Calculated properties

| crystal | symmetry | system | functional | calculated band gap [eV] |
|---|---|---|---|---|
| (0001) Pd₆Ga₈Al surface | R-3 | t_film = 10.3 Å | HISS | 0.00 |
| Li₆TaNbO₈ | Pm | - | hybrid DFT (HSE06) | 7.13 |